Ti2AgAl3 [Cmmm, No. 65], (010)-plane biaxial strain: -1.5% | AM05 | DOS within ~0.2 eV of EF: 0.494 states/eV per atom
AuPd [P-6m2] | TM | DOS within ~0.2 eV of EF: 0.621 states/eV per atom | average Fermi velocity: 5.261 10⁵ m/s
TaAuNi2 [I4/mmm], on the lattice of TaRhNi2 | HSE06 | DOS within ~0.2 eV of EF: 0.398 states/eV per atom | spin polarization near the Fermi level: 56.47 % | highest spin magnetic moment among all atomic sites: 0.130 μB
TaNb2Cr2Mo [Cmmm, No. 65] | SCAN | DOS within ~0.2 eV of EF: 0.759 states/eV per atom
Ni4BC [P4/mmm, No. 123] | r2SCAN | DOS within ~0.2 eV of EF: 0.235 states/eV per atom
Cs2KAuF6 [Fm-3m, No. 225], at the lattice parameters of Cs2KCuF6 | rev-vdW-DF2 (remark: doubtful: a missing or small moment may come from starting with too little spin, or none) | DOS within ~0.2 eV of EF: 0.993 states/eV per atom
WO2 [Fm-3m, No. 225], ε_biax = +1% in the (001) plane, all other strains zero | PBEsol | DOS within ~0.2 eV of EF: 1.448 states/eV per atom | average Fermi velocity: 2.033 10⁵ m/s | Drude plasma energy ħω_p averaged over directions: 4.543 eV | in-plane Drude plasma frequency: 4.496 eV | unscreened plasma frequency along c: 4.634 eV | ⟨ρλ⟩ (orientational average): 5.695 10⁻¹⁶ Ω m²
V6AlSn [Pm-3, No. 200] | r2SCAN | DOS within ~0.2 eV of EF: 1.699 states/eV per atom
WSi3C4 [Amm2, No. 38] | MGGAC | DOS within ~0.2 eV of EF: 0.265 states/eV per atom
CaLaZr2O6 [R32, No. 155], at the lattice parameters of CaLaTi2O6 | WC | DOS within ~0.2 eV of EF: 0.361 states/eV per atom
V2NbSi2 [P4/mbm], on the lattice of Ti2NbSi2 | PBEsol | DOS within ~0.2 eV of EF: 0.876 states/eV per atom
TiAuB [P-3m1, No. 164] | PBEsol | DOS within ~0.2 eV of EF: 0.426 states/eV per atom | polycrystalline shear modulus in the Voigt-Reuss-Hill approximation: 90.08 GPa | aggregate Young's modulus Y (VRH): 231.9 GPa | C11: 322.1 GPa | C12: 94.65 GPa | C13: 122.9 GPa
TiMo2Ru3 [P4/mmm, No. 123], at the lattice parameters of TiTa2Ru3 | WC | DOS within ~0.2 eV of EF: 1.198 states/eV per atom
MgIr2Ga [P4/mmm, No. 123] | AM05 | DOS within ~0.2 eV of EF: 0.307 states/eV per atom | average Fermi velocity: 8.023 10⁵ m/s
Ir4NiSi2 [R-3m, No. 166], (0001)-plane biaxial strain: +1.5% | r2SCAN | DOS within ~0.2 eV of EF: 0.575 states/eV per atom | strain energy per atom: 9.287 meV/atom | mean biaxial stress (tension positive): 7.143 GPa
Ta2W3CN4 [P3m1] | PBEsol | DOS within ~0.2 eV of EF: 0.367 states/eV per atom | polycrystalline shear modulus in the Voigt-Reuss-Hill approximation: 216.2 GPa | aggregate Young's modulus Y (VRH): 547.1 GPa | C11: 683.4 GPa | C12: 208.9 GPa | C13: 228.5 GPa